Relaxed structures from a DFT study of the aqueous cleavage of the Si-P bond of Si(OH)3-PH2 (a cluster model of phosphorus-doped silicon) by F⁻; 3 further explicit waters

They can include metastable forms and fragments. Learned potentials proposed many of the starting structures.

The reactants' complex (1 F, 11 H, 6 O, 1 P and 1 Si atoms, charge -1, singlet), relaxed in B3LYP-D4 in a continuum of water:
20
pbc="F F F"
O 1.055 -0.734 -1.1
Si 0.332 -1.447 0.183
O -1.165 -2.026 -0.157
O 0.184 -0.379 1.425
P 1.541 -3.294 0.645
F 1.037 1.801 -1.249
O 1.66 1.881 1.259
O -2.931 -0.111 -0.842
O -1.504 2.198 -0.949
H 1.045 0.272 -1.19
H 0.784 0.413 1.446
H 1.498 1.939 0.275
H 2.624 -2.58 1.227
H 0.896 -3.561 1.884
H -1.853 -1.349 -0.407
H 2.616 1.76 1.358
H -3.285 -0.254 -1.733
H -2.413 0.736 -0.903
H -0.52 2.062 -1.061
H -1.6 2.675 -0.111

The products' complex (1 F, 11 H, 6 O, 1 P and 1 Si atoms, charge -1, singlet), relaxed in B3LYP-D4 in a continuum of water:
20
pbc="F F F"
O -0.721 -1.441 1.577
Si 0.066 -0.025 1.263
O 0.106 0.427 -0.247
O 1.504 -0.223 2.024
P -3.575 -1.153 -0.23
F -0.742 1.102 2.142
O -0.19 -1.296 -2.24
O 3.555 1.288 1.075
O 2.187 1.66 -1.239
H -1.593 -1.531 1.144
H -3.995 0.195 -0.356
H 3.637 2.145 1.52
H -4.881 -1.7 -0.136
H -3.427 -1.382 -1.623
H -1.131 -1.521 -2.27
H 2.264 0.339 1.725
H -0.104 -0.661 -1.469
H 3.15 1.492 0.19
H 2.52 1.108 -1.963
H 1.371 1.176 -0.888

An intermediate (1 F, 11 H, 6 O, 1 P and 1 Si atoms, charge -1, singlet), relaxed in B3LYP-D4 in a continuum of water:
20
pbc="F F F"
O 0.269 -0.825 -0.515
Si -0.9 0.417 -0.984
O -1.306 0.578 0.651
O -1.738 -0.681 -1.949
P 0.728 1.799 -1.804
F -2.078 1.672 -1.371
O 0.242 0.061 2.885
O 2.397 -0.111 1.041
O -0.271 -2.537 1.583
H 0.637 -1.298 -1.275
H -1.963 1.274 0.8
H -2.486 -0.279 -2.414
H 1.545 0.827 -2.438
H 0.084 2.23 -2.993
H 1.116 0.046 2.442
H -0.361 0.289 2.139
H 1.657 -0.351 0.426
H 2.695 0.759 0.738
H -0.142 -1.864 2.278
H -0.123 -2.007 0.763

An intermediate (1 F, 11 H, 6 O, 1 P and 1 Si atoms, charge -1, singlet), relaxed in B3LYP-D4 in a continuum of water:
20
pbc="F F F"
O 2.17 0.884 0.186
Si 1.075 2.043 -0.107
O 0.542 2.128 -1.64
O -0.151 2.049 0.955
P -1.698 -0.098 -1.927
F 1.905 3.415 0.097
O 1.669 -1.715 -0.042
O -0.979 -1.883 0.614
O -0.507 -0.031 2.571
H 1.951 -0.085 0.073
H -0.206 1.482 -1.873
H 1.771 -2.019 -0.957
H -1.754 -0.812 -3.16
H -3.023 0.417 -2.033
H 0.316 -0.3 3.008
H 0.719 -1.879 0.18
H -1.368 -1.421 -0.195
H -1.479 -2.707 0.723
H -0.705 -0.757 1.929
H -0.249 1.288 1.596

A reactant or product on its own (5 H, 3 O, 1 P and 1 Si atoms, singlet), relaxed in B3LYP-D4 in a continuum of water:
10
pbc="F F F"
O 1.069 0.463 -1.525
Si 0.269 0.329 -0.095
O -0.552 1.698 0.315
O 1.518 0.201 0.961
P -1.183 -1.387 -0.182
H 0.553 0.509 -2.344
H -1.423 1.864 -0.079
H 1.319 0.126 1.906
H -0.172 -2.386 -0.179
H -1.397 -1.416 1.223
